Calculated properties

alpha-quartz SiO<sub>2</sub> (P3<sub>2</sub>21, #154), fluorine–vacancy complex (FO–VSi), charge +1, C1 symmetry, atom: the defect's F, with 1 Si as neighbours
functional: DFT (r2SCAN)
remark: further local modes may be missing
ω<sub>E</sub> (stiffest axis, all other atoms clamped): 732 cm-1
Einstein-oscillator wavenumber ν̃_E for one atom vibrating along its second-stiffest axis in an otherwise rigid lattice: 243 cm-1
single-atom vibrational frequency in the softest direction with all other atoms frozen: 219 cm-1

m-HfO<sub>2</sub>, fluorine-on-oxygen substitution (FO), charge +1, at a 3-fold site of O, C1 symmetry, atom: the defect's F, with 3 Hf and 2 O as neighbours
functional: HSE06 at r2SCAN's lattice
ω<sub>E</sub> (stiffest axis, all other atoms clamped): 460 cm-1

4H-SiC (P63mc), N on C's site next to a vacancy of Si, 4H polytype, charge -3, Cs symmetry, atom: the defect's N, with 3 Si as neighbours
functional: DFT (r2SCAN)
ω<sub>E</sub> (stiffest axis, all other atoms clamped): 774 cm-1
Einstein-oscillator wavenumber ν̃_E for one atom vibrating along its second-stiffest axis in an otherwise rigid lattice: 766 cm-1
single-atom vibrational frequency in the softest direction with all other atoms frozen: 452 cm-1

β-Si<sub>3</sub>N<sub>4</sub>, carbon-on-nitrogen substitution (CN), charge +1, C3 symmetry, atom: the defect's C, with 1 N and 3 Si as neighbours
functional: HSE06 at r2SCAN's lattice
ω<sub>E</sub> (stiffest axis, all other atoms clamped): 814 cm-1

Si, carbon–chromium complex (C<sub>Si</sub>–Cr<sub>i</sub>), charge 0, Cs symmetry, atom: the defect's C, with 3 Si and 1 Cr as neighbours
functional: DFT (r2SCAN)
remark: further local modes may be missing
ω<sub>E</sub> (stiffest axis, all other atoms clamped): 678 cm-1
Einstein-oscillator wavenumber ν̃_E for one atom vibrating along its second-stiffest axis in an otherwise rigid lattice: 580 cm-1
single-atom vibrational frequency in the softest direction with all other atoms frozen: 385 cm-1